r2SCAN+rVV10 gives one adsorbed P atom on an Ir(100) substrate a shortest distance to an Ir atom at the most stable adsorption site of 2.37 angstrom, a height above the topmost atom of the clean surface at the most stable adsorption site of 1.42 angstrom, a Bader charge at the most stable site of 0.08 e and an adatom local spin magnetic moment, magnitude, by Hirshfeld analysis at the energetically most favourable site of 0.00 μ_B. HSE06 gives a Pd interstitial (Pd_{i}) in Al8SbAs7 (F-43m, cubic) (an ordered alloy) (remark: a lower state may be missing; this method missed its lab check) a most positive stable charge state of 1 e and a lower end of the stable charge-state range of 0.00 e. r2SCAN+rVV10 predicts that the band of the bend of SH bonded to Ge (the higher in wavenumber of 2 such; one mode per cell) at the reacting site before the step S-H* + SiMe3(NMe2) → S-SiMe3* + HNMe2 on Ge(100)-(2×1), with one SH and one H on each dimer, and every SH on the same side of the row (1.3 nm² cell) (remark: not checked against measurements) has an out-of-plane IR intensity per cell of 0.9 km/mol. HSE06 predicts that O at an interstitial site in amorphous In-Ga-Zn oxide (In:Ga:Zn = 3:2:1 at. ratio) (remark: a learned potential made the glass; not checked against measurements, and a related check on crystals missed) has a standard deviation over sites of the Fermi level at which charge states 0 and -2 have equal formation energy of 0.20 eV and an intersite standard deviation of the height of the (0/-2) level above the top of the valence band of 0.20 eV. r2SCAN-D4//ωB97X-D3(BJ) predicts that the gas-phase abstraction Rh(cod)Cp + F → Rh(cyclo[CH2CH2CHCHCH2CHCHCH])Cp + HF (cod: 1,5-cyclooctadiene) (remark: the same calculation in ωB97M-V missed its lab check on transition metals' reaction enthalpies) has an enthalpy change from reactants to products at 298 K of -203.4 kJ/mol. r2SCAN+rVV10 gives a single Ta atom on unsupported pristine trigonal-prismatic (1H) monolayer WSe2 at 4% equibiaxial tensile strain (remark: this method missed its lab check; may not be converged) a transition-state energy for penetration relative to the free atom of -1.57 eV and a formation energy of the pass-through transition state, referenced to bulk Ta of 6.74 eV. optB88-vdW//rev-vdW-DF2 predicts that the reaction SiI3OCH(CH2N(CH3)2)(CH3)* → SiI2OCH(CH2N(CH3)2)(CH3)* + I* on Ni/Si-terminated NiSi(010) (axes b < a < c) (remark: the same calculation in rev-vdW-DF2 missed its lab check; the surface itself rearranges; it probably has a faster way to split) has a forward barrier Ea,fwd, referenced to the adsorbed reactant of 0.14 eV. r²SCAN predicts that Ir segregant at the Σ3 (111)[1-10] STGB in bcc Mo (one solute atom per 0.69 nm²) (remark: only its sign was checked against measurements) has an effect of solute on work of separation, per solute atom, Rice-Wang (positive = cohesion-enhancing, negative = embrittling), ground-state solute site on either fracture surface of 0.55 eV and a change in work of separation per unit area (solute at its most stable site on either fracture surface) of 0.13 J/m^2. HSE06 (relaxed in HSE06) gives interstitial O in amorphous InGaZnO4 (cooled at 270 K/ps) (at a site where it rests at charge 0 as a peroxide ion, with O bonded to Zn at 2.00 Å, In at 2.09 Å, and O bonded to In at 2.12 Å, Zn at 2.27 Å, Zn at 2.32 Å) (remark: a learned potential made the glass; not checked against measurements, and a related check on crystals missed; the RPA puts such levels lower in energy; one site in one model; includes a lasting rearrangement of the glass) a (0/2-) defect level below the bottom of the conduction band of 1.31 eV. one-shot HSE06 on r2SCAN+rVV10 orbitals and geometries predicts that a free-standing (010) film of 6 cation layers cut from polar orthorhombic (Pca21) HfO2 (polar axis c, with 2 × (O replaced by 2 F) on each face per 26 Å² cell) (remark: not checked against measurements; it may have no barrier to the lower form; only metastable) has an E_surf (mean of both faces, relative to the crystal and free HF and H2O at 0 K) of -1.03 J/m^2 and a ΔE vs. bulk m-phase (P21/c) and free HF and H2O at 0 K of -209.9 meV per cation. r2SCAN molecular dynamics gives one impact of a neutral 25 eV Cl atom on Cl-passivated 2×1 Si(100) surface with each dimer atom capped by a single Cl (incident along the normal, on a line that passes 1.91 Å from Si 1.2 Å below the top and 0.14 Å from Si 2.5 Å below the top, slab at 0 K, depths below the host's highest atom, negative above it) (remark: the slab is thin for this impact; one trajectory, not a mean) a projectile depth at 545.4 fs of 1.62 angstrom. HSE06 predicts that O on N's site with added H near the interface of Si3N4 on the polar faces of GaN (6.0 Å into the GaN from interface 2, the N face, (000-1), of GaN against Si3N4) (remark: one site in one model; this method missed its lab check) has a +2/0 trap level above the GaN valence band edge of 2.63 eV. r2SCAN+rVV10 predicts that a neutral P atom on N's site in AlN(0001) under H coverage (H on three top atoms in four, 1.00 nm² cell) (remark: charges from the smooth valence density) has a Bader charge of the P atom (in the fourth atomic layer) of -2.33 e and a Bader charge of the P atom (in the sixth atomic layer) of -2.27 e. ωB97M-V/SMD//B3LYP-D4 gives the aqueous cleavage of the Si-O bond of Si(OH)F2-OH by HF2⁻ with NH4⁺ (3 further explicit waters, etchant at 1 mol/L, its parts already together, associative path) (remark: this method missed its lab check) a ΔE‡_elec(gas) contribution to ΔG‡ (25 °C) of 66.8 kJ/mol, an implicit solvation contribution to the free energy barrier at 25 °C of -31.5 kJ/mol, a ΔZPE‡ at 25 °C of -0.5 kJ/mol, a finite-temperature enthalpy correction to the Gibbs free energy barrier (without ZPVE) at 25 °C of 1.8 kJ/mol and an entropic contribution (−TΔS‡) to the Gibbs free energy of activation at 25 °C of -3.4 kJ/mol. PBEsol with a finer k-mesh on r2SCAN+rVV10 geometries gives a short-circuited Mo(001)/Hf0.5Zr0.5O2(001)/Mo(001) capacitor with the film in the ferroelectric Pca2_1 phase (8 cation planes thick, ordered alloy, bcc Mo strained to fit the film, abrupt single-domain model, polarization counted from cubic fluorite) (remark: the same calculation in r2SCAN+rVV10 missed its lab check; the electrode is strained by up to 5.6%; includes any change in the interface's bonding) a Φn(P away from electrode) − Φn(P toward electrode) of -0.41 eV. r2SCAN with HSE06 band edges predicts that Ca on In's site in InAl3P4 (P-43m) (an ordered alloy, in the growth that favours it most, with chemical potentials relative to the elements of -2.4 eV for Ca and -0.52 eV for In) (remark: not converged with the cell's size; not checked against measurements) has a defect formation energy at the valence band maximum (q = 0) of 2.66 eV. RPBE//r2SCAN+rVV10 predicts that the reaction Al(CH3COO)* + 2 F* → Al vacancy + AlF2(CH3COO)(g) at a top Al atom (originally bonded to 3 F and 3 O) on fluorinated α-Al2O3(0001) with 10.2 F/nm² (in a rebuilt form of the surface, 1.37 nm² cell) (remark: not checked against measurements; the surface has many rebuilt forms, and lower ones may exist) has an energy change on desorption of the etch product of 3.34 eV. binary-encounter-Bethe (BEB) theory on Hartree-Fock orbitals with an ωB97M-V threshold predicts that gaseous BCpMe2 (name: (cyclopentadienyl)dimethylborane) (remark: not checked against measurements) has a σ_ion (total, electron impact, 70 eV) of 18.6 Å², a σ_ion (total, electron impact, 100 eV) of 18.0 Å², a σ_ion (total, electron impact, 200 eV) of 14.2 Å², a σ_ion (total, electron impact, 500 eV) of 8.28 Å² and a σ_ion (total, electron impact, 1000 eV) of 5.01 Å². HSE06 ΔSCF on r2SCAN+rVV10 geometries gives a surface In atom (bonded to 5 O, and to O of the adsorbate; 0.9 Å below the adsorbate-free surface's top heavy atom; one of 2 alike) beside reacted HCOOH (split into CHO2 (on In) and H (on O)) on bare bixbyite In2O3(111) (coverage 0.56 per nm²) (remark: other products may be lower) an In 3d5/2 BE shift from the substrate signal of 0.20 eV. HSE06 ΔSCF on r2SCAN geometries gives a Zn atom (with a share of the trapped electrons; neighbours O at 1.98, 2.04 and 2.09 Å; nearest metal Zn at 2.44 Å; 2.46 Å from the defect) at interstitial H (charge -1; as a hydroxyl; nearest metals Zn at 2.4 Å, Zn at 2.5 Å, Zn at 2.5 Å, Zn at 2.8 Å and Zn at 3.1 Å) in gallium zinc oxide (amorphous, 1 Ga per 5 Zn) (remark: not checked against measurements; a learned potential made the glass; it may ionize in a larger cell; metals trap two of the electrons, and in HSE06 such forms are almost never as stable as charge +1; without the cell's charged background, about 0.2 eV higher per unit of positive charge) a Zn 2p BE shift vs. mean Zn BE of the defect-free film of -0.64 eV. harmonic transition-state theory on optB88-vdW//rev-vdW-DF2 gives the reaction AlH(Cp)* → Al(Cp)* + H* on Al/Cu-terminated η2-CuAl(001) (axes b < c < a) (remark: the same calculation in rev-vdW-DF2 missed its lab check on barriers) a log10 kf(200 °C) in s⁻¹ of 8.1, a log10 kf(300 °C) in s⁻¹ of 9.0, a log10 kf(400 °C) in s⁻¹ of 9.6 and a log₁₀(k_−1/s⁻¹), reverse step, per site with θ = 1 for each reacting adsorbate, T = 300 °C of 11.2. r²SCAN gives silicon carbide (F-43m, cubic) (in compression along [110], other stresses relaxed) a true compressive stress at 12% compression of 82.0 GPa. PBEsol on rescaled r2SCAN geometries gives a free-standing 0.46 nm diameter [110] nanowire of Nb3Al (Pm-3n) (7 atoms per repeat, as Al2Nb5) (remark: this method missed its lab check on elements' work functions) a workfunction ϕ of 3.90 eV. PBEsol predicts that randomly located oxygen interstitial defects (O_i) in trinickel aluminide (Pm-3m, cubic) (2.9 per 100 lattice sites, begun with parallel moments) has a typical O–O nearest-neighbor distance of 4.77 angstrom, a typical shortest O–Al distance for each O atom of 1.91 angstrom, a typical shortest O–Ni distance for each O atom of 1.90 angstrom, a typical Al–Al nearest-neighbor distance of 3.48 angstrom, a typical shortest Al–Ni distance for each Al atom of 2.44 angstrom and a typical Ni–Ni nearest-neighbor distance of 2.47 angstrom. r2SCAN+rVV10//rev-vdW-DF2 gives H2O* → OH* + H* on Ru(10-15) precovered with 1.2 dmbd nm⁻² (1.69 nm² cell, dmbd: 2,3-dimethylbutadiene) (remark: not checked against measurements) a ΔEr (each adsorbed species calculated separately) of -1.03 eV. r2SCAN-D4//ωB97X-D3(BJ) gives the oxidative addition RuCl2(CO)2(g) + HI(g) → RuHCl2I(CO)2(g) (remark: the same calculation in ωB97M-V missed its lab check on transition metals' reaction enthalpies) an enthalpy change from reactants to products at 298 K of 17.6 kJ/mol. PBEsol predicts that the band of the symmetric N-H stretch of weakly hydrogen-bonded NH2 bonded to Hf and Si (mixed with the symmetric N-H stretch of weakly hydrogen-bonded NH2 bonded to Si; one mode per cell) at the reacting site after the step N-H* + HfCl4 → N-HfCl3* + HCl on amorphous Si3N4 with surface NH2 (4.3 nm⁻²) and NH (4.3 nm⁻²) (1.2 nm² cell) (remark: not checked against measurements; one small patch, and a learned potential made the glass; the product may have lower forms; rough, from few k-points) has an IR intensity per cell summed over both in-plane directions of 84 km/mol. HSE06 on r2SCAN geometries gives a Ga atom (bonded to 5 O; to 6 O without the defect; 2.38 Å from the defect) at interstitial H (charge +1; as a hydroxyl; nearest metals Ga at 2.3 Å, Ga at 2.4 Å, Ga at 2.4 Å, Ga at 2.5 Å and Ga at 2.9 Å) in non-crystalline Ga2O3 (remark: such values missed their lab check; a learned potential made the glass) a NQCC C_Q for Ga-71 of -12.1 MHz. LAK on r2SCAN geometries predicts that a Zn atom (with a share of the trapped electrons; neighbours O at 2.07, 2.14, 2.19 and 2.27 Å; nearest metal Zn at 2.73 Å; 1.46 Å from the defect) at an O vacancy (charge 0; the missing O was bonded to 2 In and 2 Zn; nearest metals Zn at 1.4 Å, Zn at 1.5 Å, In at 2.4 Å, In at 2.6 Å and Zn at 3.6 Å) in amorphous In-Ga-Zn oxide (In:Ga:Zn = 3:1:1) (remark: such values missed their lab check; a learned potential made the glass; the sign means little, as η is near 1) has a ⁶⁷Zn quadrupolar coupling constant C_Q of -9.8 MHz and an electric field gradient asymmetry parameter of 0.77. DD-PBE0 on HSE06 geometries predicts that a substitutional S impurity at the O site (SO) in HZO (Pc, monoclinic) (polar orthorhombic phase, Hf and Zr in alternate (001) planes, charge -1, spin 1/2, on the O site with 1 Hf and 2 Zr at a mean 2.11 Å, about C1 symmetry, nucleus: S with 2 Zr at 2.37 to 2.41 Å, 2 Hf at 2.47 to 3.00 Å and 2 O at 2.62 to 2.72 Å, part of the defect, 2.37 Å from the atom with the most spin) (remark: the isotropic part lacks core polarization) has a ³³S hfcc a_iso of -3.61 MHz and an anisotropic ³³S hyperfine parameter b (A∥ = a + 2b) of -0.21 MHz. RPBE//rev-vdW-DF2 predicts that the reaction Al(CH3CH(CH2)CH3)3(g) + NiCp(NO)(g) → NiAl(s) + 4/5 CpH(g) + CH3CH(CH3)CH3(g) + 2 CH3C(CH2)CH3(g) + CO(g) + 3/5 H2(g) + 1/2 N2(g) (remark: this method missed its lab check, putting depositions too far uphill) has an E_elec(products) − E_elec(reactants) of -2.08 eV, a reaction Gibbs energy at 200 °C with all gaseous species at partial pressures of 1 bar of -5.20 eV, a reaction Gibbs energy at 300 °C with all gaseous species at partial pressures of 1 bar of -5.78 eV and a reaction Gibbs energy at 400 °C with all gaseous species at partial pressures of 1 bar of -6.36 eV. HSE06 gives As on Ga's site next to interstitial H in zinc-blende GaAs (F-43m) (charge 0, spin 1/2, about C3v symmetry, nucleus: Ga with 4 As at 2.45 Å, 6.08 Å from the atom with the most spin, mean of 3 alike) (remark: this charge is never the stable one) a net unpaired spin inside the atomic Voronoi polyhedron of 0.004 electrons, a site-projected net spin of s character (PAW sphere) of 0.001 electrons and a p-orbital spin population in the atom's PAW sphere of 0.003 electrons.